Computed values

crystal	symmetry	case	theory	remark	substitutional energy [eV]
TiCu6Al	Pmm2	Si substituting for Al, 1 in 4	MACE-MPA-0 (machine-learned potential)	-	0.65
ordered PtS0.25Se1.75	P3m1, No. 156	Rh substituting for Pt (site 4 of 4), on 1 of 12 sublattice sites	OFR2	doubtful: it includes the strain energy of another functional's geometry	-0.25